Simulation summary

Au2Sc5F21 (space group P-1)
functional: r2SCAN+rVV10
shear modulus μ: 17.9 GPa
Young's modulus E: 46.2 GPa

BeLuSi (space group P6<sub>3</sub>/mmc)
functional: r²SCAN
shear modulus μ: 93.3 GPa
Young's modulus E: 215 GPa

LaB<sub>6</sub> (space group Pm-3m)
functional: r²SCAN
shear modulus μ: 140 GPa
Young's modulus E: 334 GPa
experiment: Young's modulus 479 GPa (298 K)

Pd2Ga (space group P-62m)
functional: PBE
shear modulus μ: 31 GPa
Young's modulus E: 86 GPa

ScTaB3 (space group Cmcm), no spin
functional: r²SCAN
shear modulus μ: 223 GPa
Young's modulus E: 511 GPa

2H-TaLiS<sub>2</sub> (space group P6<sub>3</sub>/mmc)
functional: r2SCAN+rVV10
shear modulus μ: 68 GPa
Young's modulus E: 165 GPa

α-Zr (space group P6<sub>3</sub>/mmc)
functional: r²SCAN
shear modulus μ: 41 GPa
Young's modulus E: 108 GPa
experiment: shear modulus 34.54 GPa (298 K, average of experimental values), Young's modulus 96.5 GPa (tempered at 650 F)

elpasolite ScNaK<sub>2</sub>F<sub>6</sub>
functional: r²SCAN
shear modulus μ: 28 GPa
Young's modulus E: 70 GPa

Cu<sub>3</sub>LiS<sub>2</sub> (space group Ibam)
functional: r2SCAN+rVV10
shear modulus μ: 7 GPa
Young's modulus E: 20 GPa

Ni<sub>4</sub>CaB (space group P6/mmm)
functional: r²SCAN
shear modulus μ: 66 GPa
Young's modulus E: 173 GPa

CaCeS2 (space group R-3m)
functional: PBE
shear modulus μ: 42 GPa
Young's modulus E: 104 GPa

IrLaSi (space group P2<sub>1</sub>3)
functional: PBE
shear modulus μ: 19.2 GPa
Young's modulus E: 54 GPa

ZnLiAs (space group P6<sub>3</sub>mc)
functional: r²SCAN
shear modulus μ: 39 GPa
Young's modulus E: 97 GPa

Ba3SrTa2O9 (space group P-3m1)
functional: r²SCAN
shear modulus μ: 60 GPa
Young's modulus E: 152 GPa

Rh<sub>2</sub>YGe<sub>2</sub> (space group I4/mmm)
functional: r²SCAN
shear modulus μ: 72 GPa
Young's modulus E: 184 GPa

BiK<sub>2</sub>F<sub>5</sub> (space group Pnma)
functional: r2SCAN+rVV10
shear modulus μ: 20 GPa
Young's modulus E: 51 GPa